DFT results

WY₂Ba₃O₉ in No. 164 by GW (G₀W₀@r²SCAN) => calculated VBM–CBM gap 4.42 eV
ruthenium monosilicide in No. 14 by DFT (r2SCAN) => plasma frequency 3.29 eV, Fermi velocity v_F (rms) 3.40 ×10⁵ m/s, interconnect figure of merit ρλ 16.9 ×10⁻¹⁶ Ω m², ω_p,min 2.25 eV, Drude plasma energy (maximum over directions) 4.06 eV, figure of merit ρλ along the optimal transport axis 11.9 ×10⁻¹⁶ Ω m²
RhPd3Pt3 in R-3 by DFT (r2SCAN) => density of states at the Fermi level with spin-orbit coupling 1.22 per eV per atom
Bi₃AuNi in No. 12 by DFT (r2SCAN) => electric field gradient V_zz at Ni -0.62 ×10²¹ V/m², nickel electric field gradient (EFG) asymmetry parameter 0.11, unsigned quadrupole coupling constant (QCC) of Ni 2.44 MHz, highest Ni NQR frequency 1.22 MHz
Al(OH)₂I·2H₂O in No. 15 by r²SCAN+rVV10 => m_e* 0.40 m₀
AlAg₉S₆ in No. 1 by DFT (r2SCAN) => formation energy -0.32 eV atom⁻¹
Pt₂NiTi₃ in No. 65 by DFT (r2SCAN) => stiffness matrix element C44 101 GPa, stiffness matrix element C55 106 GPa, stiffness matrix element C66 120 GPa
Pd3PtIn4 in R-3m by DFT (r2SCAN) => hyperbolic bandwidth 0.00 eV, ⟨ε_2^inter⟩ (800–2500 nm) 6.3
Y2Ni4ZnSn3 in P-4m2 by DFT (r2SCAN) => interband contribution to ε_2 at 0.5 eV 78, interband contribution to ε_2 at 0.75 eV 31, interband contribution to ε_2 at 1 eV 21, interband contribution to ε_2 at 1.25 eV 16, interband contribution to ε_2 at 1.5 eV 15, interband contribution to ε_2 at 2 eV 11
CuGd₂KSe₄ in No. 63 by r²SCAN+rVV10 shifted to the HSE06 gap => n_∞ 2.53, high-frequency dielectric constant 6.42, RI at 589 nm 2.80, zero-frequency electronic birefringence Δn(0) 0.125, Δn at 589 nm 0.119, absorption threshold for vertical transitions at α = 1 μm⁻¹ 2.09 eV
CuNiBaP₂ in No. 119 by DFT (r2SCAN) => DOS at E_F 0.59 per eV per atom
Pt₃MnSr₂Ge₄ in No. 115 by DFT (r2SCAN) => formation energy -0.77 eV atom⁻¹